Task: estimate the one-shot HSE06 on r2SCAN+rVV10 orbitals and geometries result for an unsupported (010) nanosheet comprising 6 cationic layers of orthorhombic Pca21-ZrO<sub>2</sub> (Gd-doped in the second cation plane, 2 Zr replaced and 1 O removed per 2×1 cell of 54 Å², no adsorbates, polar axis c) (remark: the same calculation in r2SCAN+rVV10 missed its lab check; the doped film is only metastable; the doped film is only metastable with the dopants in the middle; includes a rearrangement of a face with the dopants in the middle).
Answer: segregation energy referenced to dopants in the middle of the film (negative when segregation is favored) 0.211 eV per Gd